{"formula": "Mg₇NiO₈", "sg": "R-3m", "xc": "r2SCAN+U", "density [g/cm³]": 3.99, "energy above competing phases [meV/atom]": 6}